Simulation summary

We ran r2SCAN-D4//ωB97X-D3(BJ) on the gas-phase dissociative ionization e⁻ + Zn(SMe)2 → Zn(SMe) + SMe⁺ (rearranged) + 2 e⁻ (remark: not checked against measurements) and found that its 0 K thermochemical threshold energy is 11.19 eV. We ran CCSD(T)//ωB97X-D3(BJ) on the gas-phase dissociative ionization e⁻ + WMe6 → WMe5⁺ + CH3 + 2 e⁻ (remark: not checked against measurements) and found that its 0 K thermochemical threshold energy is 8.19 eV. When the gas-phase ion-pair formation e⁻ + SnH3(NiPr2) → SnH3⁻ + NiPr2⁺ (rearranged) + e⁻ is calculated with r2SCAN-D4//ωB97X-D3(BJ) (remark: not checked against measurements), the 0 K thermochemical threshold energy is 5.09 eV. We ran B2GP-PLYP-D3(BJ)//ωB97X-D3(BJ) on the gas-phase dissociative ionization e⁻ + Hf(MeCp)(NMe2)2 → Hf(MeCp)(NMe2) + NMe2⁺ (rearranged) + 2 e⁻ (remark: not checked against measurements; a ground state's spin is unsure) and found that its 0 K thermochemical threshold energy is 9.81 eV. We ran CCSD(T)//ωB97X-D3(BJ) on the gas-phase dissociative electron attachment e⁻ + MoCpMe(CO) → MoCp(CO) + CH3⁻ (remark: not checked against measurements; some of this molecule's thresholds have a large triples correction; a ground state's spin is unsure) and found that its 0 K thermochemical threshold energy is 2.35 eV. We ran r2SCAN-D4//ωB97X-D3(BJ) on the gas-phase dissociative ionization e⁻ + Ga(OH)(Me-amd)2 → Ga(OH)(Me-amd)⁺ + Me-amd + 2 e⁻ (Me-amd: N,N'-dimethylacetamidinato) (remark: not checked against measurements) and found that its 0 K thermochemical threshold energy is 9.32 eV. When the gas-phase dissociative electron attachment e⁻ + MoCp(OMe) → MoCp + OCH3⁻ is calculated with CCSD(T)//ωB97X-D3(BJ) (remark: not checked against measurements), the 0 K thermochemical threshold energy is 3.55 eV. We ran B2GP-PLYP-D3(BJ)//ωB97X-D3(BJ) on the gas-phase dissociative ionization e⁻ + SiH3(NMe2) → SiH3 + NMe2⁺ (rearranged) + 2 e⁻ (remark: not checked against measurements) and found that its 0 K thermochemical threshold energy is 9.52 eV. When the gas-phase dissociative ionization e⁻ + Y(NMe2)3 → Y(NMe2)2⁺ + NMe2 + 2 e⁻ is calculated with r2SCAN-D4//ωB97X-D3(BJ) (remark: not checked against measurements), the 0 K thermochemical threshold energy is 8.40 eV. We ran B2GP-PLYP-D3(BJ)//ωB97X-D3(BJ) on the gas-phase dissociative electron attachment e⁻ + Hf(vinyl)(NMe2)3 → Hf(vinyl)(NMe2)2 + NMe2⁻ (remark: not checked against measurements) and found that its 0 K thermochemical threshold energy is 3.81 eV. We ran B2GP-PLYP-D3(BJ)//ωB97X-D3(BJ) on the gas-phase dissociative ionization e⁻ + GaH2(NMe2) → GaH2 + NMe2⁺ (rearranged) + 2 e⁻ (remark: not checked against measurements) and found that its 0 K thermochemical threshold energy is 9.25 eV. When the gas-phase dissociative ionization e⁻ + YCp2(SH) → YCp2 + SH⁺ + 2 e⁻ is calculated with ωB97M-V//ωB97X-D3(BJ) (remark: not checked against measurements), the 0 K thermochemical threshold energy is 14.72 eV. When the gas-phase dissociative ionization e⁻ + MgCp2(OH2) → MgCp(OH2) + Cp⁺ + 2 e⁻ is calculated with ωB97M-V//ωB97X-D3(BJ) (remark: not checked against measurements), the 0 K thermochemical threshold energy is 11.82 eV. We ran CCSD(T)//ωB97X-D3(BJ) on the gas-phase dissociative ionization e⁻ + Nb(NtBu)(OH) → Nb(OH) + NtBu⁺ (rearranged) + 2 e⁻ (remark: not checked against measurements; a ground state's spin is unsure) and found that its 0 K thermochemical threshold energy is 11.79 eV. We ran CCSD(T)//ωB97X-D3(BJ) on elimination of neutral CO from Ni(CO)3(OH2) upon dissociative electron attachment in the gas phase, leaving Ni(CO)2(OH2)⁻ as loosely associated pieces (remark: not checked against measurements; some of this molecule's thresholds have a large triples correction; spin-contaminated) and found that its 0 K thermochemical threshold energy is 1.00 eV. We ran CCSD(T)//ωB97X-D3(BJ) on the gas-phase dissociative ionization e⁻ + ZnMe2(OMe2) → ZnMe(OMe2)⁺ + CH3 + 2 e⁻ (remark: not checked against measurements) and found that its 0 K thermochemical threshold energy is 8.37 eV. We ran CCSD(T)//ωB97X-D3(BJ) on the polar dissociation of an isolated SnF4(C2H4) molecule to SnF3(C2H4)⁺ and F⁻ by electron impact (remark: not checked against measurements) and found that its 0 K thermochemical threshold energy is 9.41 eV. We ran ωB97M-V//ωB97X-D3(BJ) on the gas-phase ion-pair formation e⁻ + Sc(allyl)3 → Sc(allyl)2⁺ + allyl⁻ + e⁻ (remark: not checked against measurements) and found that its 0 K thermochemical threshold energy is 7.75 eV. When the gas-phase dissociative electron attachment e⁻ + MnCp(CO)(PF3) → MnCp(CO)⁻ + PF3 is calculated with B2GP-PLYP-D3(BJ)//ωB97X-D3(BJ) (remark: not checked against measurements; a ground state's spin is unsure; spin-contaminated), the 0 K thermochemical threshold energy is 1.10 eV. We ran PBE0-D3(BJ)//ωB97X-D3(BJ) on the gas-phase dissociative ionization e⁻ + TeH(OtBu) → TeH + OtBu⁺ (rearranged) + 2 e⁻ (remark: not checked against measurements) and found that its 0 K thermochemical threshold energy is 7.89 eV. We ran ωB97M-V//ωB97X-D3(BJ) on the gas-phase dissociative electron attachment e⁻ + Nb(O)H(OiPr)2 → Nb(O)H(OiPr) + OiPr⁻ (remark: not checked against measurements) and found that its 0 K thermochemical threshold energy is 3.20 eV. We ran r2SCAN-D4//ωB97X-D3(BJ) on the gas-phase ion-pair formation e⁻ + In(NMe2)3 → In(NMe2)2⁻ + NMe2⁺ (rearranged) + e⁻ (remark: not checked against measurements) and found that its 0 K thermochemical threshold energy is 5.99 eV. When the gas-phase dissociative ionization e⁻ + NbPhCl4 → NbCl4⁺ + Ph + 2 e⁻ is calculated with ωB97M-V//ωB97X-D3(BJ) (remark: not checked against measurements), the 0 K thermochemical threshold energy is 9.92 eV. We ran CCSD(T)//ωB97X-D3(BJ) on the gas-phase dissociative electron attachment e⁻ + SiBr(OMe)3 → SiBr(OMe)2 + OCH3⁻ (remark: not checked against measurements) and found that its 0 K thermochemical threshold energy is 3.75 eV.